Simulation summary

| Compound | Case | Functional | Remark | ¹⁷O C_Q [MHz] | Asymmetry parameter η of the electric field gradient tensor |
|---|---|---|---|---|---|
| amorphous InGaZnO4 | O atom (bonded to 3 In and 1 Zn; 2.23 Å from the defect) at an O vacancy (charge +2; the missing O was bonded to 2 In and 2 Zn; nearest metals Zn at 2.2 Å, In at 2.3 Å, In at 2.4 Å, Zn at 2.5 Å and Zn at 3.4 Å) | r2SCAN meta-GGA | such values missed their lab check; a learned potential made the glass | 3.59 | 0.33 |